Within PW91, CuAu-ordered Ga$_{2}$AsSb (+1% axial strain in the [001] direction) is found to have a volume of 27 Å³ per atom.

Within vdW-DF-C09, wurtzite GaP (+1.2% axial strain in the [11$\bar{2}$0] direction) is found to have an elastic strain energy of 1.233 meV atom⁻¹ and a uniaxial stress (tension positive) of 1.499 GPa.

La$_{6}$AlSn (#123) was studied in revPBE, where its density of electronic states g(E) within roughly 0.2 eV on either side of the Fermi level equals 1.361 states/eV per atom.

Within MACE-MPA-0 (machine-learned potential), WRu3O8 (Cmmm) is found to have a bulk modulus B$_{0}$ of 217 GPa.